First-principles data

Crystal & Space group & System & Method & Remark & Surface energy [J/m²] \\
\hline
MgCu$_{2}$SiSe$_{2}$S$_{2}$ & C2 & (100) face & r²SCAN & may be polar & 1.04 \\